DFT results

When the reaction MoCl5 → MoCl4* + Cl* at a full inhibitor layer of (dimethylamino)trimethylsilane (bound by SiMe3(NMe2) → SiC3H9* + C2H6N*; 1.2 per nm²) on W(110) + (2×1)-O(3-fold hollow) at θ = 1/2 (1.70 nm² supercell) is calculated with r2SCAN+rVV10, the Bader net atomic charge of the reacting W at the saddle point is 0.68 e, the Bader net atomic charge of the reacting O at the saddle point is -1.23 e, the Bader net atomic charge of the reacting Mo at the saddle point is 1.66 e and the Bader net atomic charge of the reacting Cl at the saddle point is -0.62 e.